| Crystal | Space group | System | Theory | Remark | Result |
|---|---|---|---|---|---|
| β-moly disilicide | P6$_2$22, No. 180 | -0.8% equibiaxial strain in (10-10) | r2SCAN meta-GGA | - | E$_{strain}$ 2.937 meV/atom; average in-plane stress (tensile positive) -4.343 GPa |
| rhombohedral Sc$_4$PtNi$_2$Al | R-3m, No. 166 | -1.5% biaxial strain parallel to (0001), zero out-of-plane strain | PET-OMAD-S (machine-learned potential) | - | E$_{strain}$ 6.249 meV/atom; average in-plane stress (tensile positive) -4.112 GPa |
| monoclinic ordered Hg$_{0.6}$Zn$_{0.4}$Se | Cm, No. 8 | +3% uniaxial deformation along [100] | DFT (PBEsol) | - | E$_{strain}$ 4.737 meV/atom; uniaxial tensile stress (negative in compression) 2.002 GPa |
| tetragonal Nb$_5$WCo$_4$ | P4/mmm, No. 123 | -0.75% uniaxial deformation along [001] | PET-OMat-S (machine-learned potential) | doubtful: it relaxed to a cell whose proportions differ from the given one's by over 8% | E$_{strain}$ 0.291 meV/atom; uniaxial tensile stress (negative in compression) -0.751 GPa |
| CsSnBr3 | P4/mbm | -1.5% biaxial strain in the (001) plane | r2SCAN meta-GGA | - | E$_{strain}$ 2.201 meV/atom; average in-plane stress (tensile positive) -0.569 GPa |
| titanous chloride (TiCl$_3$) | - | 2D slab, +4% uniaxial strain along the shortest lattice vector | PET-OMat-S (machine-learned potential) | - | E$_{strain}$ 3.326 meV/atom; in-plane uniaxial stress (+ tensile, − compressive) 0.758 N/m |
| trigonal ordered In$_{0.5}$Ga$_{0.5}$P | P3m1, No. 156 | -1.5% equibiaxial strain in (0001) | PET-OMAD-S (machine-learned potential) | - | E$_{strain}$ 4.859 meV/atom; average in-plane stress (tensile positive) -2.345 GPa |
| tetragonal FeCo$_3$Zn$_4$ | P4/mmm, No. 123 | +3% biaxial strain parallel to (001), zero out-of-plane strain | SevenNet-0 (machine-learned potential) | - | E$_{strain}$ 21.23 meV/atom; average in-plane stress (tensile positive) 8.274 GPa |